At the GGA-PBEsol level, Mo<sub>2</sub>Nb<sub>3</sub> in I4/mmm shows an electrical resistivity at 300 K of 5.9 uOhm cm. At the r²SCAN level, V2Co in I4/mcm (remark: doubtful) shows an electrical resistivity at 300 K of 82.0 uOhm cm. At the GGA-PBEsol level, Al<sub>5</sub>Sn in Cmmm (on the lattice of Al5Ge) shows an electrical resistivity at 300 K of 3.7 uOhm cm. At the r²SCAN level, ordered Hf<sub>0.5</sub>Zr<sub>0.5</sub>MoSi in Cm shows an electrical resistivity at 300 K of 51.6 uOhm cm. According to GGA-PBEsol, Ru<sub>7</sub>Ti in Cmm2 has an electrical resistivity at 300 K of 26.1 uOhm cm. At the r²SCAN level, WC-type BRu shows an electrical resistivity at 300 K of 6.6 uOhm cm. At the GGA-PBEsol level, Cu<sub>2</sub>IrZn in I4/mmm shows an electrical resistivity at 300 K of 10.8 uOhm cm. According to GGA-PBEsol, Al<sub>3</sub>Mg<sub>2</sub>Ni in P6<sub>3</sub>/mmc has an electrical resistivity at 300 K of 11.5 uOhm cm. According to GGA-PBEsol, CuSi<sub>2</sub>Y<sub>3</sub>Zn<sub>3</sub> in P-62m has an electrical resistivity at 300 K of 36.6 uOhm cm. According to r²SCAN, Ta4WRu3 in I4/mmm has an electrical resistivity at 300 K of 62.2 uOhm cm. According to GGA-PBEsol, NbNiSi in Imma has an electrical resistivity at 300 K of 26.2 uOhm cm. At the r²SCAN level, BaPd<sub>2</sub>Zn in R-3m shows an electrical resistivity at 300 K of 12.6 uOhm cm. At the GGA-PBEsol level, As<sub>2</sub>C<sub>2</sub>TaTi<sub>3</sub> in P3m1 shows an electrical resistivity at 300 K of 53.5 uOhm cm. At the r²SCAN level, CaNi<sub>2</sub>Ti in P4/mmm shows an electrical resistivity at 300 K of 19.6 uOhm cm. At the GGA-PBEsol level, CNTaTi in Pmm2 (remark: doubtful) shows an electrical resistivity at 300 K of 79.8 uOhm cm. At the r²SCAN level, C<sub>5</sub>V<sub>2</sub>W<sub>3</sub> in P-6m2 shows an electrical resistivity at 300 K of 62.3 uOhm cm. At the GGA-PBEsol level, CHf<sub>4</sub>N<sub>3</sub> in Cmmm (on the lattice of Ti4CN3) shows an electrical resistivity at 300 K of 6.0 uOhm cm. At the GGA-PBEsol level, AsNbP in P4/nmm (on the lattice of HfAsP) shows an electrical resistivity at 300 K of 44.9 uOhm cm. According to r²SCAN, CaGaSiY in Amm2 has an electrical resistivity at 300 K of 69.2 uOhm cm. In the lab, Mg (P63/mmc) shows a resistivity of 4.46 μΩ cm (hcp, 273 to 293 K). At the r²SCAN level, hexagonal close-packed Mg shows an electrical resistivity at 300 K of 4.1 uOhm cm. According to r²SCAN, NbRuRhPt in Pmmm (on the lattice of MoRuRhPt) has an electrical resistivity at 300 K of 8.4 uOhm cm. At the r²SCAN level, Cu<sub>2</sub>IrMg in P4/mmm shows an electrical resistivity at 300 K of 8.7 uOhm cm. According to GGA-PBEsol, Nb4ZnSiC2 in P-6m2 has an electrical resistivity at 300 K of 69.7 uOhm cm. According to r²SCAN, C<sub>2</sub>NVW<sub>2</sub> in Amm2 (on the lattice of NbW2C2N) (remark: doubtful) has an electrical resistivity at 300 K of 26.4 uOhm cm. According to GGA-PBEsol, LuZr<sub>3</sub> in Pmm2 has an electrical resistivity at 300 K of 51.4 uOhm cm. According to r²SCAN, PdSbTi<sub>6</sub> in Pm-3 (remark: doubtful) has an electrical resistivity at 300 K of 87.6 uOhm cm. At the r²SCAN level, AlMo<sub>2</sub>W in Fm-3m shows an electrical resistivity at 300 K of 19.5 uOhm cm. At the r²SCAN level, CuMo<sub>2</sub>Rh in Pmmm (on the lattice of Mo2RhPt) shows an electrical resistivity at 300 K of 21.4 uOhm cm. At the r²SCAN level, AlLaNiPt in R3m shows an electrical resistivity at 300 K of 21.2 uOhm cm. At the r²SCAN level, Ti3C2 in R-3c shows an electrical resistivity at 300 K of 63.2 uOhm cm. When Au0.5Pt0.5 (alloy) is measured, the resistivity is 43.5 μΩ cm (quenched single-phase solid solution, approximate maximum near 50% Au). At the r²SCAN level, AuPt in P4/nmm (2 + 2 superlattice) shows an electrical resistivity at 300 K of 10.6 uOhm cm. At the GGA-PBEsol level, C<sub>4</sub>Si<sub>2</sub>Ti<sub>5</sub>W in P3m1 shows an electrical resistivity at 300 K of 22.2 uOhm cm.